Computed values

| formula | space group | method | ΔE relative to the I-4m2 configuration [meV/atom] |
|---|---|---|---|
| GeSc2Te4 | Cmme | GGA-PBE | 7.853 |